Simulation summary

| Compound | Space group | Functional | Incompressibility [GPa] |
|---|---|---|---|
| ordered Cd0.5Hg0.25Zn0.25Te | #6 | PET-OMat-S (machine-learned potential) | 35 |